Compound; Space group; System; Theory; Work function [eV]
Ca2Si3; Cmcm; (010) surface; r2SCAN; 1.91
Ca3PdSi3; Cmcm; (010) surface; r2SCAN; 2.12
GdNi3 (01-12); R-3m; -; r2SCAN; 3.64
SmTi4N6 (130); Cmcm; -; r2SCAN; 2.82
CaPdAlSi2 (112); I-4m2; -; r2SCAN; 4.30
Ti4V3Mn5 (010); Amm2; -; r2SCAN; 4.05
LaHg2; P6/mmm; (11-22) surface; r2SCAN; 3.29
ZrSn2 (001); Fddd; -; r2SCAN+rVV10; 4.02
LaNb2Ge2 (116); I4/mmm; -; PBEsol; 3.73
TiIr3Al2 (10-12); P-3m1; -; r2SCAN; 4.89
Dy4P3 (01-15); R-3m; -; r2SCAN; 3.17
NaAu4Ga2 (10-2); P2_1/c; -; r2SCAN; 3.89
ScHfRh2 (110); Fm-3m; -; r2SCAN; 4.11
PdAg (221); Pm-3m; -; r2SCAN; 4.72
Nb8Fe (3-1-21); R-3; -; r2SCAN+rVV10; 3.82
Zr5Sn3B; P63/mcm; (21-30) surface; r2SCAN; 4.33
α-Sr2VO4 (001); I4/mmm; -; r2SCAN; 1.98
YbMgGe; Pnma; (013) surface; r2SCAN; 3.41
Hg8In (130); C2/m; -; r2SCAN+rVV10; 4.31
SrRh2As2 (105); I4/mmm; -; r2SCAN; 3.27
Rb2PtSb; Cmcm; (310) surface; r2SCAN+rVV10; 1.45
Si2Se (001); Pmmn; -; r2SCAN+rVV10; 4.78
Sr2Ir (110); Fm-3m; -; r2SCAN; 2.48
CuAl2-type Mn2B (312); -; -; r2SCAN; 4.43